Calculated properties

| formula | space group | system | functional | result |
|---|---|---|---|---|
| Ca2Ag3Sn | R-3m | - | r2SCAN | ρ0 × λ (∥ c) 11.79 10⁻¹⁶ Ω m² |
| AgSnZr | P6_3mc, #186 | - | r2SCAN | ρ0 × λ (∥ c) 13.04 10⁻¹⁶ Ω m² |
| AlNiP | I4/mmm, #139 | - | r2SCAN | ρ0 × λ (∥ c) 13.94 10⁻¹⁶ Ω m² |
| body-centered cubic V | - | +0.75% uniaxial strain along [111] | AM05 | ρ0 × λ (∥ c) 3.344 10⁻¹⁶ Ω m²; strain energy Es 0.202 meV/atom; uniaxial stress (tension positive) 0.741 GPa |
| Ag3Sc2Zr | P4/mmm, #123 | on the lattice of Sc2ZrPd3 | PBEsol | ρ0 × λ (∥ c) 12.03 10⁻¹⁶ Ω m² |
| Cu2Mg3Pt | P4/mmm, #123 | - | r2SCAN | ρ0 × λ (∥ c) 11.24 10⁻¹⁶ Ω m² |
| LiMg5 | P-62m, #189 | - | PBEsol | ρ0 × λ (∥ c) 11.25 10⁻¹⁶ Ω m² |
| GaNi2Sc3 | P4/mmm, #123 | - | r2SCAN | ρ0 × λ (∥ c) 13.81 10⁻¹⁶ Ω m² |
| NScTi | P-6m2, #187 | on the lattice of ScZrN | PBEsol | ρ0 × λ (∥ c) 44.52 10⁻¹⁶ Ω m² |
| AgCdPtZn | P4mm, #99 | on the lattice of PtAuAgZn | r2SCAN | ρ0 × λ (∥ c) 10.46 10⁻¹⁶ Ω m² |
| Au2BaInSn | I-4m2, #119 | - | r2SCAN | ρ0 × λ (∥ c) 29.88 10⁻¹⁶ Ω m² |
| CCuLa2Ru | P4/mmm, #123 | - | r2SCAN | ρ0 × λ (∥ c) 10.99 10⁻¹⁶ Ω m² |